Compound & Symmetry & Functional & Mean density of states in a window of roughly ±0.2 eV centred on E$_{F}$ [states/eV per atom] & Mean Fermi velocity ⟨v$_{F}$⟩ [10⁵ m/s] \\
\hline
TiVSi$_{2}$ & P4/mmm, no. 123 & DFT (r2SCAN) & 0.731 & 3.046 \\